First-principles data

| compound | functional | nearest-neighbour O_ads–Cu_surf distance [Å] | nearest-neighbour C_ads–Cu_surf distance [Å] | adsorbate O–C bond length [Å] | length of the longest C-C bond within the adsorbed species [Å] |
|---|---|---|---|---|---|
| cyclo[C(O)CH$_2$CHCHCHCHCHCH]* on Cu(111) | rev-vdW-DF2 | 2.09 | 2.13 | 1.31 | 1.52 |